First-principles data

crystal & system & method & remark & result \\
\hline
(101)-oriented alpha-cristobalite SiO2 with a silanol number of 4.9 OH/nm2 (all single silanols) & reaction O-SiMe2Cl* + NH3 → O-SiMe2(NH2)* + HCl (co-reactant's ligand exchange; following O-H* + SiMe2Cl2 → O-SiMe2Cl* + HCl; the grafted Si is bonded to one O of the surface), 1.63 nm² supercell & transition-state theory on r²SCAN+rVV10 & this method missed its lab check on barriers; a higher saddle may lie on the way; the products lie above the transition state & decadic logarithm of the rate of passage over the barrier (s⁻¹ per empty site) starting from gas at 1 Torr and 100 °C -1.7; decadic logarithm of the rate of passage over the barrier (s⁻¹ per empty site) starting from gas at 1 Torr and 200 °C -1.1; decadic logarithm of the rate of passage over the barrier (s⁻¹ per empty site) starting from gas at 1 Torr and 300 °C -0.8; decadic logarithm of the rate of passage over the barrier (s⁻¹ per empty site) starting from gas at 1 Torr and 400 °C -0.5; lg(k/s⁻¹) for passage over the barrier from the adsorbed state at 100 °C 0.6; lg(k/s⁻¹) for passage over the barrier from the adsorbed state at 200 °C 2.8 \\
bare Si(111), with adatoms and rest atoms (2×2) & etch step CHF3(g) → CF2 (on 2 Si) + F (on 1 Si) + H (on 1 Si), with the surface's Si-Si parted (CHF3 breaking its C-F bond), 1.54 nm² cell & transition-state theory on r²SCAN+rVV10 & not checked against measurements & log10 of the rate in s⁻¹ at which a free site reacts over the barrier with the gas at 1 Torr, 25 °C -9.2; log10 of the rate in s⁻¹ at which a free site reacts over the barrier with the gas at 1 Torr, 250 °C -4.4; log10 of the rate in s⁻¹ at which a free site reacts over the barrier with the gas at 1 Torr, 600 °C -1.5; lg(k/s⁻¹) at 25 °C, reactant already adsorbed -3.3; lg(k/s⁻¹) at 250 °C, reactant already adsorbed 3.1; lg(k/s⁻¹) at 600 °C, reactant already adsorbed 6.6 \\
Ge(111), with one H on each top Ge atom & etch step (*Ge)GeHCl2 + HCl(g) → *GeH + GeHCl3(g) (HCl breaking the last Ge-Ge back bond), 1.25 nm² cell & transition-state theory on HSE06-D3(BJ)//r²SCAN+rVV10 & r2SCAN+rVV10 missed its lab check on barriers; a lower path may exist & log base 10 of the number of barrier crossings per second per open site from the gas at 25 °C and 1 Torr -26.2; log base 10 of the number of barrier crossings per second per open site from the gas at 250 °C and 1 Torr -13.7; log base 10 of the number of barrier crossings per second per open site from the gas at 600 °C and 1 Torr -6.9; log10 of the rate constant in s⁻¹ for passage from the adsorbed state through the TS at 25 °C -22.0; log10 of the rate constant in s⁻¹ for passage from the adsorbed state through the TS at 250 °C -7.9; log10 of the rate constant in s⁻¹ for passage from the adsorbed state through the TS at 600 °C -0.4 \\